Simulation summary

BaSnO3/LaScO3 on Sr0.5Pb0.5HfO3(001)
functional: a dielectric-dependent hybrid + spin-orbit coupling
remark: this method failed a lab check: barrier for electrons
electron barrier from the first layer into the second layer: 3.369 eV

CoSi2 on AlGaSb2(110)
functional: r²SCAN
specific interfacial energy: 1.29 J m⁻²

P63/m Si3N4(10-10) on I-42d CuInS2(110)
functional: r2SCAN+rVV10
work of separation W_sep: 1.39 J m⁻²
minimum atom–atom distance between film and substrate: 1.91 Å
interface dipole Δ: -0.23 eV

amorphous Ta0.8Sc0.2O1.97N0.22 on 4H-SiC
functional: r2SCAN with hybrid band edges
remark: a learned potential made the glass; this method failed a lab check: barrier for electrons
electron barrier from the semiconductor into the insulator: 0.155 eV

W2B on InGaAs2(001)
functional: r²SCAN
specific interfacial energy: 2.10 J m⁻²

SiO2(001) [I-42d] (distorted by relaxation) on top of Ta(100)
functional: r2SCAN+rVV10
remark: this method missed its lab check
bulk static εzz of the film material (z along the film normal): 4.02
bulk-crystal electronic permittivity of the film material in the film's out-of-plane direction: 2.21

R-3m Pt2Te3(0001) on P-1 In4Sn3O12(001)
functional: r2SCAN+rVV10
minimum atom–atom distance between film and substrate: 2.79 Å
interface dipole Δ: -0.60 eV

Sr0.5Ca0.5SnO3/KTa0.5Nb0.5O3 on SrTiO3(001)
functional: a dielectric-dependent hybrid + spin-orbit coupling
hole barrier from the first layer into the second layer: -0.515 eV
calculated band gap of the first layer: 4.999 eV
calculated band gap of the second layer: 3.378 eV

HfO2 with a Nb3Be overlayer
functional: r2SCAN with HSE06 band edges
remark: a learned potential made the glass; doubtful
hole Schottky barrier: 4.207 eV

monoclinic ZrO2(11-1)/HgCdTe2(001) [zincblende (100)]
functional: r2SCAN+rVV10 with HSE06 band edges
hole barrier from the film into the substrate: -2.96 eV
electron barrier from the substrate into the film: 1.81 eV

CuZn on 3C-SiC(110)
functional: r2SCAN with HSE06 band edges
remark: this method failed its lab check
electron Schottky barrier: 0.79 eV
hole Schottky barrier: 1.43 eV

ZrRu on AlN(0001)
functional: r²SCAN
specific interfacial energy: 2.52 J m⁻²

ScPd on ZnO(0001)
functional: r²SCAN
specific interfacial energy: -4.00 J m⁻²

Al3Au on amorphous HfO2
functional: r²SCAN
remark: a learned potential made the glass
vacuum work function of the separated metal slab: 4.123 eV
unrelaxed interfacial separation energy per unit area: 2.063 J m⁻²

Er3Si5 contact on Si(111), with interfacial Bi
functional: r²SCAN
specific interfacial energy: 0.81 J m⁻²

Os(0001)/LaInO3(100) interface
functional: r2SCAN+rVV10 with HSE06 band edges
electron Schottky barrier: 1.80 eV

amorphous Si0.7Zr0.3O2 on GaN
functional: r²SCAN
remark: a learned potential made the glass
gate dielectric density: 2.932 g/cm3
optical dielectric constant of the insulator: 2.623

Fm-3m PaN(100) on I4/mmm CaO2(001)
functional: r2SCAN+rVV10
minimum atom–atom distance between film and substrate: 2.04 Å
interface dipole Δ: -1.66 eV

Au(111)/BeP2(110) interface
functional: r2SCAN+rVV10 with HSE06 band edges
remark: this method failed a lab check: a barrier's change between two metals on one substrate
electron Schottky barrier: 0.88 eV
hole Schottky barrier: 0.67 eV

interface of CaZr0.75Ti0.25O3 with LaAl0.75In0.25O3 grown on LaAl0.75In0.25O3(001)
functional: a dielectric-dependent hybrid + spin-orbit coupling
hole barrier from the first layer into the second layer: -0.043 eV
calculated band gap of the first layer: 5.071 eV
calculated band gap of the second layer: 6.290 eV

Ta(100)/LaYO3(100) interface
functional: r2SCAN+rVV10 with HSE06 band edges
remark: this method failed a lab check: a barrier's change between two metals on one substrate
electron Schottky barrier: 1.89 eV
hole Schottky barrier: 4.46 eV

tetragonal ZrO2(100) on top of SnO(001)
functional: r2SCAN+rVV10
work of separation W_sep: 0.43 J m⁻²
minimum atom–atom distance between film and substrate: 3.24 Å
interface dipole Δ: 0.07 eV

trigonal La2O3(0001)/Sr3SiO5(100)
functional: r2SCAN+rVV10 with HSE06 band edges
hole barrier from the film into the substrate: -0.65 eV
electron barrier from the substrate into the film: -0.99 eV

GaN–Hf0.9Al0.1O1.67N0.19 interface
functional: dielectric-dependent PBE0
remark: a learned potential made the glass
calculated insulator band gap: 5.515 eV

4H-SiC–La0.6Hf0.4O1.7 interface
functional: dielectric-dependent PBE0
remark: a learned potential made the glass
calculated insulator band gap: 5.668 eV

BePd contact on Ge(110)
functional: r2SCAN with HSE06 band edges
remark: this method failed its lab check
electron Schottky barrier: 0.57 eV
hole Schottky barrier: 0.09 eV

interface of GaAs with In0.1875Al0.625Ga0.1875P grown on GaAs(110)
functional: HSE06 + spin-orbit coupling
electron barrier from the first layer into the second layer: 0.076 eV
hole barrier from the first layer into the second layer: 0.741 eV
calculated band gap of the first layer: 1.304 eV
calculated band gap of the second layer: 2.122 eV

NiAs2 contact on β-Ga2O3(100)
functional: r2SCAN with HSE06 band edges
remark: this method failed its lab check
electron Schottky barrier: 1.51 eV
hole Schottky barrier: 2.68 eV

HfSiO4(110) on top of TiN(100)
functional: r2SCAN+rVV10
remark: this method missed its lab check
bulk static εzz of the film material (z along the film normal): 11.4
bulk-crystal electronic permittivity of the film material in the film's out-of-plane direction: 3.66

interface of Al0.875Ga0.125As0.9375Sb0.0625 with AlGaAs (Al fraction 0.6875) grown on GaAs(110)
functional: HSE06 + spin-orbit coupling
electron barrier from the first layer into the second layer: 0.134 eV
hole barrier from the first layer into the second layer: 0.057 eV
calculated band gap of the first layer: 1.759 eV
calculated band gap of the second layer: 1.950 eV

P63/mmc InGaO3(11-20) on F-43m NbFeSb(110)
functional: r2SCAN+rVV10 with HSE06 band edges
hole barrier from the film into the substrate: -2.67 eV
electron barrier from the substrate into the film: -0.63 eV

PbS(111)/rhombohedral Ga2O3(0001)
functional: r2SCAN+rVV10 with HSE06 band edges
hole barrier from the film into the substrate: 2.74 eV